DFT results

At the DFT (PBEsol) level, the In$_{\mathrm{Si}}$ defect in ZnSiO$_{3}$ (space group Ibam, orthorhombic) (25% In) shows a net spin moment of the cell of 0.999 μB and a largest spin moment on one atom of 0.205 μB.
At the DFT (r2SCAN) level, the V$_{\mathrm{Zn}}^{0}$ defect (site 1 of 3) in MgZn$_{5}$Se$_{6}$ (space group Pmm2, orthorhombic) (24-atom cell) (remark: doubtful: the moment doesn't fit the electron count, so bands are partly filled on this k-mesh) shows a net spin moment of the cell of 1.382 μB and a largest spin moment on one atom of 0.221 μB.
According to DFT (LDA), the Ge$_{\mathrm{Al}}$ defect (5-fold site) in Al$_{2}$O$_{3}$ (space group R3m, rhombohedral) (1 in 14) (remark: doubtful) has a net spin moment of the cell of 0.926 μB.
According to DFT (PBEsol), the Vac$_{\mathrm{P}}^{0}$ defect in VPO$_{5}$ (space group C2/m, monoclinic) (28-atom cell) has a net spin moment of the cell of 1 μB and a largest spin moment on one atom of 0.513 μB.
At the DFT (r2SCAN) level, N substituting for C (site 6 of 6) in SnSi5C6 (space group P3m1) (16.7% N) shows a net spin moment of the cell of 1 μB and a largest spin moment on one atom of 0.181 μB.
According to PBE0@PBE, the V$_{\mathrm{Hf}}^{0}$ defect in tetragonal HfO$_{2}$ (24-atom cell) (remark: doubtful) has a net spin moment of the cell of 4 μB.
According to hybrid DFT (HSE06), the Ge$_{\mathrm{P}}$ defect in TiPBr (space group P3m1, trigonal) (1 in 9) has a net spin moment of the cell of 1 μB and a largest spin moment on one atom of 0.231 μB.
According to DFT (PBEsol), the V$_{\mathrm{N}}^{0}$ defect (site 1 of 4) in GeSi$_{2}$N$_{4}$ (space group P2$_{1}$/m, monoclinic) (28-atom cell) (remark: doubtful: the moment doesn't fit the electron count, so bands are partly filled on this k-mesh) has a net spin moment of the cell of 0.874 μB and a largest spin moment on one atom of 0.203 μB.
At the hybrid DFT (HSE06) level, a neutral Cl vacancy (site 1 of 3) in Cs5RbCl6 (space group P-3m1) (36-atom cell) (remark: doubtful) shows a net spin moment of the cell of 1 μB.
According to PBE+D3(BJ), the Si$_{\mathrm{Al}}$ defect in AlBNP (space group P-6m2, hexagonal) (1 in 9) (remark: doubtful: the moment doesn't fit the electron count, so bands are partly filled on this k-mesh) has a net spin moment of the cell of 0.544 μB and a largest spin moment on one atom of 0.021 μB.
According to PBEsol+D3, the V$_{\mathrm{Zn}}^{0}$ defect in spinel ZnGa$_{2}$O$_{4}$ (28-atom cell) has a net spin moment of the cell of 1.997 μB and a largest spin moment on one atom of 0.265 μB.
At the AM05 level, a neutral Na vacancy in Na2FeCoF6 (space group C2/m) (30-atom cell) shows a net spin moment of the cell of 22 μB and a largest spin moment on one atom of 3.831 μB.